[HSE06] m-ZrO₂, Si-for-Zr substitution adjacent to a C-for-O substitution (Si(Zr)–C(O)), charge -1, spin 1/2, on the O site with 4 Zr at a mean 2.21 Å, about C1 symmetry, nucleus: Zr with 6 O at 2.03 to 2.35 Å and 1 C at 2.35 Å, 2.35 Å from the atom with the most spin (remark: this charge is never the stable one; the isotropic part is numerically unsure by about 3 MHz; the isotropic part lacks core polarization): ⁹¹Zr isotropic hyperfine coupling constant = -10.3 MHz
[r²SCAN on HSE06 geometries] ordered Hf₀.₅Zr₀.₅O₂ (Pc, no. 7), W-for-Hf substitution adjacent to a La-for-Zr substitution (W(Hf)–La(Zr)), polar orthorhombic phase, Hf and Zr in alternate (001) planes, charge 0, spin 1/2, about C1 symmetry, nucleus: Zr with 7 O at 2.03 to 2.26 Å, 3.48 Å from the atom with the most spin (remark: hardly checked against measurements for such a metal; the isotropic part is numerically unsure by about 3 MHz; the isotropic part lacks core polarization; in a test radical the isotropic part was over 25% off the all-electron value): ⁹¹Zr isotropic hyperfine coupling constant = -8.44 MHz
[HSE06] m-HfO₂, Zr-for-Hf substitution adjacent to a La-for-Hf substitution (Zr(Hf)–La(Hf)), charge +2, spin 3/2, about C1 symmetry, nucleus: Zr with 7 O at 2.05 to 2.19 Å, part of the defect, 7.86 Å from the atom with the most spin (remark: the isotropic part is numerically unsure by about 3 MHz; the isotropic part lacks core polarization): ⁹¹Zr isotropic hyperfine coupling constant = 4.59 MHz